Computed values

InGaZnO4 with an amorphous structure, Zn atom (with a share of the trapped electrons; neighbours O at 1.94, 1.96 and 2.09 Å; nearest metal In at 2.66 Å; 1.96 Å from the defect) at an O vacancy (charge 0; the missing O was bonded to 1 In, 2 Ga and 1 Zn; nearest metals In at 1.6 Å, Zn at 2.0 Å, Ga at 2.3 Å, Ga at 2.5 Å and Ga at 2.8 Å)
functional: r2SCAN ΔSCF
remark: not checked against measurements; a learned potential made the glass
Zn 2p XPS binding energy shift vs. the mean over Zn atoms in the defect-free film: -0.23 eV